An In atom (neighbours O at 2.11, 2.14, 2.16, 2.21, 2.28 and 2.44 Å; nearest metal Ga at 3.15 Å; 3.12 Å from the defect) at interstitial H (charge +1; as a hydroxyl; nearest metals Zn at 2.2 Å, In at 2.4 Å, In at 2.6 Å, Ga at 2.6 Å and In at 2.9 Å) in amorphous phase of In-Ga-Zn-O with 3:1:1 cation stoichiometry was studied in HSE06 ΔSCF on r2SCAN geometries (remark: not checked against measurements; a learned potential made the glass; without the cell's charged background, about 0.2 eV higher per unit of positive charge), where its In 3d binding energy relative to the average for indium in the defect-free film equals 0.25 eV.

Within r2SCAN ΔSCF, an In atom (with a share of the trapped electrons; neighbours O at 2.07, 2.22 and 2.28 Å; nearest metal Zn at 3.05 Å; 2.08 Å from the defect) at an O vacancy holding one H (charge -1; as H on metal; the missing O was bonded to 3 In and 1 Zn; nearest metals In at 2.1 Å, In at 2.1 Å, In at 2.4 Å, Zn at 2.4 Å and Zn at 3.0 Å) in non-crystalline InGaZnO4 (remark: not checked against measurements; a learned potential made the glass; it may ionize in a larger cell; metals trap two of the electrons, and in HSE06 such forms are almost never as stable as charge +1; without the cell's charged background, about 0.2 eV higher per unit of positive charge) is found to have an In 3d binding energy relative to the average for indium in the defect-free film of -1.17 eV.

Within LAK ΔSCF on r2SCAN geometries, an In atom (neighbours O at 2.04, 2.05, 2.07 and 2.14 Å; nearest metal Zn at 3.03 Å; 2.16 Å from the defect) at an O vacancy (charge +2; the missing O was bonded to 1 In, 1 Ga and 1 Zn; nearest metals In at 2.2 Å, Ga at 2.3 Å, Zn at 2.4 Å, Zn at 3.2 Å and Zn at 3.3 Å) in amorphous phase of In-Ga-Zn-O with 1:1:2 cation stoichiometry (remark: not checked against measurements; a learned potential made the glass; without the cell's charged background, about 0.2 eV higher per unit of positive charge) is found to have an In 3d binding energy relative to the average for indium in the defect-free film of 0.83 eV.

An In atom (neighbours O at 2.12, 2.13, 2.14 and 2.14 Å; H at 1.87 Å; nearest metal In at 3.13 Å; 1.87 Å from the defect) at interstitial H (charge -1; as H on metal; nearest metals In at 1.9 Å, In at 2.0 Å, Zn at 2.5 Å, Zn at 2.8 Å and In at 3.0 Å) in a-InZnO (In:Zn = 2:1) was studied in LAK ΔSCF on r2SCAN geometries (remark: not checked against measurements; a learned potential made the glass; usually not the lowest form at this charge; without the cell's charged background, about 0.2 eV higher per unit of positive charge), where its In 3d binding energy relative to the average for indium in the defect-free film equals -0.08 eV.

An In atom (neighbours O at 2.14, 2.17, 2.18, 2.25 and 2.28 Å; H at 1.85 Å; nearest metal In at 3.21 Å; 1.85 Å from the defect) at interstitial H (charge -1; as H on metal; nearest metals In at 1.9 Å, In at 2.8 Å, In at 2.8 Å, In at 3.1 Å and In at 3.5 Å) in amorphous In2O3 was studied in LAK ΔSCF on r2SCAN geometries (remark: not checked against measurements; a learned potential made the glass; usually not the lowest form at this charge; without the cell's charged background, about 0.2 eV higher per unit of positive charge), where its In 3d binding energy relative to the average for indium in the defect-free film equals -0.35 eV.

An In atom (neighbours O at 2.05, 2.06, 2.15, 2.15 and 2.24 Å; nearest metal In at 3.20 Å; 2.44 Å from the defect) at an O vacancy (charge +2; the missing O was bonded to 2 In and 2 Zn; nearest metals Zn at 2.3 Å, In at 2.4 Å, In at 2.4 Å, Zn at 2.7 Å and In at 3.8 Å) in amorphous In-Zn oxide (In:Zn = 5:1) was studied in r2SCAN ΔSCF (remark: not checked against measurements; a learned potential made the glass; without the cell's charged background, about 0.2 eV higher per unit of positive charge), where its In 3d binding energy relative to the average for indium in the defect-free film equals 0.43 eV.

An In atom (neighbours O at 2.11, 2.12, 2.12, 2.14, 2.25 and 2.29 Å; nearest metal Zn at 2.79 Å) in amorphous phase of In-Ga-Zn-O with 2:3:1 cation stoichiometry (defect-free quenched configuration #3) was studied in HSE06 ΔSCF on r2SCAN geometries (remark: not checked against measurements; a learned potential made the glass), where its In 3d binding energy relative to the average for indium in the defect-free film equals -0.14 eV.

Within LAK ΔSCF on r2SCAN geometries, an In atom (with a share of the trapped electrons; neighbours O at 2.13, 2.15 and 2.23 Å; nearest metal In at 2.89 Å; 2.62 Å from the defect) at interstitial H (charge -1; as a hydroxyl; nearest metals In at 2.6 Å, In at 2.7 Å, In at 2.7 Å, In at 2.7 Å and In at 2.7 Å) in amorphous phase of In-Ga-Zn-O with 4:1:1 cation stoichiometry (remark: not checked against measurements; a learned potential made the glass; the structure isn't a minimum in HSE06; it may ionize in a larger cell; metals trap two of the electrons, and in HSE06 such forms are almost never as stable as charge +1; without the cell's charged background, about 0.2 eV higher per unit of positive charge) is found to have an In 3d binding energy relative to the average for indium in the defect-free film of -0.03 eV.

An In atom (neighbours O at 2.08, 2.11, 2.16, 2.25 and 2.26 Å; nearest metal Ga at 3.14 Å) in a-InGaO (In:Ga = 1:5) (defect-free quenched configuration #3) was studied in HSE06 ΔSCF on r2SCAN geometries (remark: not checked against measurements; a learned potential made the glass), where its In 3d binding energy relative to the average for indium in the defect-free film equals 0.22 eV.

Within HSE06 ΔSCF, an In atom (bonded to 5 O at 2.06 to 2.23 Å; 3.0 Å from the defect's centre; 0.3 Å into the amorphous InGaZnO4 from the interface) at an O vacancy with added 2 H (charge +4; 0.2 Å into the amorphous SiO2 from the interface) in a stack of model 2 of the amorphous SiO2/amorphous InGaZnO4 heterostructure (remark: atoms' shifts narrowly missed their lab check; one small model of the interface; atoms move off their sites; the passivant doesn't stay bonded at the defect) is found to have an In 3d core-level shift relative to the same atom in the defect-free structure of 1.75 eV.

Within HSE06 ΔSCF on r2SCAN geometries, a metal with a share of the trapped electrons at interstitial H (charge -1; with two electrons trapped on metals) in amorphous In-Ga-Zn oxide (In:Ga:Zn = 2:2:1) (remark: not checked against measurements; a learned potential made the glass; without the cell's charged background, about 0.2 eV higher per unit of positive charge; some sites may ionize in a larger cell; some sites aren't minima in HSE06; some sites include a lasting rearrangement of the glass; most sites are probably less stable than at charge +1) is found to have an In 3d XPS binding-energy shift from the element's average in the defect-free film (mean over 40 In-occupied sites) of -0.44 eV, a minimum In 3d core-level binding-energy shift over 40 In sites (relative to the In mean in the defect-free film) of -1.06 eV and a XPS binding-energy shift of In 3d from the indium average in the defect-free film (highest value among 40 sites where the probed atom is In) of 0.03 eV.

Within PBEsol ΔSCF on HSE06 geometries, an In atom (bonded to 5 O at 2.15 to 2.32 Å and 1 N at 2.27 Å; bonded to the added N; 1.1 Å into the amorphous InGaZnO4 from the interface) at an O vacancy with added N (charge +1; 0.1 Å into the amorphous InGaZnO4 from the interface) in a stack of all-amorphous Al2O3-on-InGaZnO4 stack (remark: atoms' shifts narrowly missed their lab check; one small model of the interface; includes a wider rearrangement of the stack) is found to have an In 3d core-level shift relative to the same atom in the defect-free structure of 0.13 eV, an In 3d chemical shift due to initial-state effects, relative to the same atom in the defect-free system of 0.22 eV and a final-state contribution to the In 3d core-level shift relative to the same atom without the defect of -0.09 eV.

An In atom (with a share of the trapped electrons; neighbours O at 2.13 and 2.21 Å; nearest metal Ga at 3.15 Å; 2.82 Å from the defect) at interstitial H (charge -1; as a hydroxyl; nearest metals Ga at 2.4 Å, In at 2.7 Å, In at 2.8 Å, Ga at 3.0 Å and Ga at 3.1 Å) in a-InGaO (In:Ga = 1:1) was studied in HSE06 ΔSCF on r2SCAN geometries (remark: not checked against measurements; a learned potential made the glass; it may ionize in a larger cell; metals trap two of the electrons, and in HSE06 such forms are almost never as stable as charge +1; without the cell's charged background, about 0.2 eV higher per unit of positive charge), where its In 3d binding energy relative to the average for indium in the defect-free film equals -0.99 eV.

An In atom (neighbours O at 2.06, 2.07, 2.24, 2.25 and 2.42 Å; H at 1.95 Å; nearest metal In at 3.12 Å; 1.95 Å from the defect) at an O vacancy holding two H (charge +2; as one H on metal and a hydroxyl; the missing O was bonded to 2 In and 2 Zn; nearest metals In at 2.1 Å, In at 2.2 Å, Zn at 2.6 Å, Zn at 3.1 Å and Zn at 3.2 Å) in amorphous phase of In-Ga-Zn-O with 2:1:3 cation stoichiometry was studied in HSE06 ΔSCF on r2SCAN geometries (remark: not checked against measurements; a learned potential made the glass; without the cell's charged background, about 0.2 eV higher per unit of positive charge), where its In 3d binding energy relative to the average for indium in the defect-free film equals 0.16 eV.

An In atom (neighbours O at 2.09, 2.10, 2.14, 2.18, 2.26 and 2.36 Å; nearest metal Ga at 2.92 Å) in amorphous In-Ga oxide (In:Ga = 1:2) (defect-free, quenched sample 8) was studied in LAK ΔSCF on r2SCAN geometries (remark: not checked against measurements; a learned potential made the glass), where its In 3d binding energy relative to the average for indium in the defect-free film equals -0.35 eV.

Within HSE06 ΔSCF on r2SCAN geometries, substitutional technetium on the indium site (Tc_In) in ZB indium phosphide (charge 0, atom: In with 4 P at 2.56 to 2.60 Å, 4.1 Å from the defect) (remark: such values missed their lab check, which had only other elements; one k-point can split like atoms by about 0.3 eV) is found to have an In 3d core-level binding energy shift from the defect-free crystal of -0.09 eV.

The indium–carbon complex (In_Ge–C_Ge) in diamond-cubic germanium [Fd-3m, No. 227] (at the measured lattice, charge -1, atom: In with 1 C at 2.27 Å and 3 Ge at 2.60 to 2.61 Å, part of the defect) was studied in PBEsol ΔSCF on r2SCAN geometries (remark: such values missed their lab check, which had only other elements; one k-point can split like atoms by about 0.3 eV), where its In 3d core-level binding energy shift relative to substitutional In on the Ge site in charge state -1 equals 0.22 eV.

Within HSE06 ΔSCF on r2SCAN geometries, the scandium–indium complex (Sc_Ga–In_Ga) in hexagonal gallium nitride (charge 0, atom: In with 4 N at 2.10 to 2.11 Å, part of the defect) (remark: such values missed their lab check, which had only other elements) is found to have an In 3d core-level binding energy shift relative to substitutional In on the Ga site in charge state 0 of 0.01 eV.

An In atom (with a share of the trapped electrons; neighbours O at 2.13, 2.14, 2.15 and 2.45 Å; nearest metal Zn at 2.76 Å; 1.9 Å from the defect) at an O vacancy (charge 0; the missing O was bonded to 1 In and 2 Zn; nearest metals Zn at 1.4 Å, Zn at 1.7 Å, In at 1.9 Å, Zn at 3.4 Å and Zn at 3.5 Å) in a-InZnO (In:Zn = 1:1) was studied in r2SCAN ΔSCF (remark: not checked against measurements; a learned potential made the glass), where its In 3d binding energy relative to the average for indium in the defect-free film equals 0.08 eV.

An In atom (with a share of the trapped electrons; neighbours O at 2.08, 2.09 and 2.15 Å; nearest metal In at 2.66 Å; 3.97 Å from the defect) at interstitial H (charge -1; as a hydroxyl; nearest metals Zn at 2.4 Å, Zn at 2.5 Å, In at 2.9 Å, Zn at 3.0 Å and In at 3.1 Å) in amorphous In-Zn oxide (In:Zn = 1:2) was studied in HSE06 ΔSCF on r2SCAN geometries (remark: not checked against measurements; a learned potential made the glass; it may ionize in a larger cell; metals trap two of the electrons, and in HSE06 such forms are almost never as stable as charge +1; includes a lasting rearrangement of the glass; without the cell's charged background, about 0.2 eV higher per unit of positive charge), where its In 3d binding energy relative to the average for indium in the defect-free film equals -0.14 eV.

Within r2SCAN ΔSCF, an In atom (with a share of the trapped electrons; neighbours O at 2.06, 2.13 and 2.15 Å; nearest metal In at 2.84 Å; 3.14 Å from the defect) at interstitial H (charge -1; as a hydroxyl; nearest metals Zn at 2.5 Å, Zn at 2.6 Å, In at 2.7 Å, In at 2.8 Å and In at 3.1 Å) in amorphous In-Ga-Zn oxide (In:Ga:Zn = 1:3:6) (remark: not checked against measurements; a learned potential made the glass; metals trap two of the electrons, and in HSE06 such forms are almost never as stable as charge +1; without the cell's charged background, about 0.2 eV higher per unit of positive charge) is found to have an In 3d binding energy relative to the average for indium in the defect-free film of -0.14 eV.

Within r2SCAN ΔSCF on HSE06 geometries, an In atom (bonded to 6 O at 1.99 to 2.46 Å; 3.6 Å from the defect's centre; 6.6 Å into the amorphous In3GaZn2O8 from the other interface) at an O vacancy (charge +2; 6.8 Å into the amorphous In3GaZn2O8 from the interface) in a stack of all-amorphous Al2O3-on-In3GaZn2O8 stack (remark: atoms' shifts narrowly missed their lab check; one small model of the interface; includes a wider rearrangement of the stack; an unsure alignment) is found to have an In 3d core-level shift relative to the same atom in the defect-free structure of 0.16 eV.

A metal with a share of the trapped electrons at interstitial H (charge -1; with two electrons trapped on metals) in amorphous phase of In-Ga-Zn-O with 5:1:6 cation stoichiometry was studied in r2SCAN ΔSCF (remark: not checked against measurements; a learned potential made the glass; without the cell's charged background, about 0.2 eV higher per unit of positive charge; most sites may ionize in a larger cell; some sites aren't minima in HSE06; most sites include a lasting rearrangement of the glass; most sites are probably less stable than at charge +1), where its In 3d XPS binding-energy shift from the element's average in the defect-free film (mean over 34 In-occupied sites) equals -0.43 eV, its minimum In 3d core-level binding-energy shift over 34 In sites (relative to the In mean in the defect-free film) equals -0.74 eV, its XPS binding-energy shift of In 3d from the indium average in the defect-free film (highest value among 34 sites where the probed atom is In) equals -0.11 eV, its mean shift in In 3d core-electron binding energy (ΔCEBE) across the 13 sites whose first coordination shell is 3 O, measured from the In average in the defect-free film equals -0.42 eV, its mean shift in In 3d core-electron binding energy (ΔCEBE) across the 15 sites whose first coordination shell is 4 O, measured from the In average in the defect-free film equals -0.41 eV and its mean shift in In 3d core-electron binding energy (ΔCEBE) across the 6 sites whose first coordination shell is 5 O, measured from the In average in the defect-free film equals -0.50 eV.

Within LAK ΔSCF on r2SCAN geometries, an In atom (neighbours O at 2.03, 2.07, 2.08 and 2.13 Å; nearest metal In at 3.08 Å; 2.61 Å from the defect) at an O vacancy (charge +2; the missing O was bonded to 1 In and 3 Zn; nearest metals Zn at 1.9 Å, Zn at 2.4 Å, Zn at 2.4 Å, In at 2.6 Å and Zn at 3.1 Å) in amorphous In-Ga-Zn oxide (In:Ga:Zn = 2:1:2) (remark: not checked against measurements; a learned potential made the glass; without the cell's charged background, about 0.2 eV higher per unit of positive charge) is found to have an In 3d binding energy relative to the average for indium in the defect-free film of 1.03 eV.

An In atom (with a share of the trapped electrons; neighbours O at 2.12, 2.14, 2.16 and 2.45 Å; nearest metal Zn at 2.75 Å; 3.15 Å from the defect) at interstitial H (charge -1; as a hydroxyl; nearest metals Zn at 2.4 Å, Zn at 2.4 Å, Ga at 2.8 Å, In at 2.9 Å and Ga at 3.0 Å) in amorphous phase of In-Ga-Zn-O with 2:1:1 cation stoichiometry was studied in HSE06 ΔSCF on r2SCAN geometries (remark: not checked against measurements; a learned potential made the glass; it may ionize in a larger cell; metals trap two of the electrons, and in HSE06 such forms are almost never as stable as charge +1; without the cell's charged background, about 0.2 eV higher per unit of positive charge), where its In 3d binding energy relative to the average for indium in the defect-free film equals -0.36 eV.

An In atom (with a share of the trapped electrons; neighbours O at 2.06, 2.08, 2.20 and 2.24 Å; nearest metal In at 3.01 Å; 1.96 Å from the defect) at an O vacancy (charge 0; the missing O was bonded to 3 In and 1 Ga; nearest metals In at 1.7 Å, In at 2.0 Å, Ga at 2.4 Å, In at 2.7 Å and In at 3.6 Å) in a-InGaO (In:Ga = 3:1) was studied in r2SCAN ΔSCF (remark: not checked against measurements; a learned potential made the glass), where its In 3d binding energy relative to the average for indium in the defect-free film equals -0.38 eV.

Within HSE06 ΔSCF on r2SCAN geometries, an In atom (neighbours O at 2.14, 2.21, 2.21, 2.22, 2.22 and 2.46 Å; nearest metal Zn at 3.05 Å) in amorphous phase of In-Ga-Zn-O with 5:1:3 cation stoichiometry (defect-free quenched configuration #5) (remark: not checked against measurements; a learned potential made the glass) is found to have an In 3d binding energy relative to the average for indium in the defect-free film of 0.14 eV.

An In atom (bonded to 3 O at 2.08 to 2.15 Å and 1 N at 2.17 Å; bonded to the added N; 6.0 Å into the amorphous InGa3Zn2O8 from the other interface) at N on O's site with added H (charge 0; 4.9 Å into the amorphous InGa3Zn2O8 from the interface) in a stack of amorphous HfO2 on amorphous InGa3Zn2O8 was studied in r2SCAN ΔSCF on HSE06 geometries (remark: atoms' shifts narrowly missed their lab check; one small model of the interface; includes a wider rearrangement of the stack), where its In 3d core-level shift relative to the same atom in the defect-free structure equals -0.16 eV.

The metal atom (of those within 4 Å) whose 1s level changes most at interstitial H (charge +1) in amorphous phase of In-Ga-Zn-O with 3:2:1 cation stoichiometry was studied in r2SCAN ΔSCF (remark: not checked against measurements; a learned potential made the glass; without the cell's charged background, about 0.2 eV higher per unit of positive charge; some sites include a lasting rearrangement of the glass), where its minimum In 3d core-level binding-energy shift over 12 In sites (relative to the In mean in the defect-free film) equals -0.26 eV, its XPS binding-energy shift of In 3d from the indium average in the defect-free film (highest value among 12 sites where the probed atom is In) equals 0.67 eV, its Zn 2p XPS binding-energy shift from the element's average in the defect-free film (mean over 4 Zn-occupied sites) equals 0.37 eV, its minimum Zn 2p core-level binding-energy shift over 4 Zn sites (relative to the Zn mean in the defect-free film) equals 0.16 eV and its XPS binding-energy shift of Zn 2p from the zinc average in the defect-free film (highest value among 4 sites where the probed atom is Zn) equals 0.65 eV.

The lithium–indium complex (Li_Ga–In_Ga) in beta-gallium oxide [C2/m, No. 12] (charge -2, on the Ga site with 6 O at 1.94 to 2.07 Å, atom: In with 6 O at 2.10 to 2.22 Å, part of the defect) was studied in HSE06 ΔSCF on r2SCAN geometries (remark: such values missed their lab check, which had only other elements), where its In 3d core-level binding energy shift relative to substitutional In on the Ga site in charge state 0 equals -0.93 eV.

In on Cd's site next to Na on Cd's site in zinc-blende CdTe [F-43m] (charge 0, atom: In with 4 Te at 2.78 to 2.84 Å, part of the defect) was studied in r2SCAN ΔSCF (remark: such values missed their lab check, which had only other elements), where its In 3d core-level binding energy shift relative to substitutional In on the Cd site in charge state +1 equals -0.28 eV, its initial-state term of ΔEB(In 3d) (reference: In on the Cd site, defect charge +1) equals -0.30 eV and its final-state component of the In 3d CLS (vs. In_Cd with q = +1) equals 0.02 eV.

Within HSE06 ΔSCF on r2SCAN geometries, an In atom (with a share of the trapped electrons; neighbours O at 2.09, 2.15, 2.21 and 2.22 Å; nearest metal Ga at 2.62 Å; 3.38 Å from the defect) at an O vacancy holding one H (charge -1; as H on metal; the missing O was bonded to 2 In and 1 Ga; nearest metals In at 1.9 Å, In at 2.0 Å, Ga at 2.8 Å, In at 3.4 Å and In at 3.4 Å) in amorphous In-Ga oxide (In:Ga = 2:1) (remark: not checked against measurements; a learned potential made the glass; it may ionize in a larger cell; metals trap two of the electrons, and in HSE06 such forms are almost never as stable as charge +1; includes a lasting rearrangement of the glass; without the cell's charged background, about 0.2 eV higher per unit of positive charge) is found to have an In 3d binding energy relative to the average for indium in the defect-free film of -0.75 eV.